Computed values

* Cu substituted for Si at the (211) twin boundary of C11b-type WSi2, substituting on the most compressed Si site, one solute atom per 0.85 nm²: DFT-r2SCAN (remark: not checked against measurements; the solute relaxes over 1 Å off that site) solute segregation energy, referenced to a substitutional site in bulk WSi2 (negative values favour segregation) -0.64 eV